Computed values

According to DFT (r2SCAN), GdPSe in Pnma has a volumetric mass density of 6.76 g/cm^3, an energy relative to competing phases of 36 meV/atom, a cohesive energy of 4.91 eV atom⁻¹ and a density of states at the Fermi level of 0.01 per eV per atom.